Task: estimate the r²SCAN+rVV10 result for a rearranged, otherwise clean β-Si<sub>3</sub>N<sub>4</sub>(0001) slab with HF adsorbed at an areal density of 2.7 nm⁻² (1.50 nm² cell) (remark: a rebuilt layer, which a real surface needn't reach).
Answer: N<sub>broken</sub> (back bonds, per cell) 2

Q: What does r²SCAN+rVV10 give for I adsorbed on clean TiN(100), coverage 5.6 nm⁻² (0.71 nm² cell)?
A: The N<sub>broken</sub> (back bonds, per cell) is 0.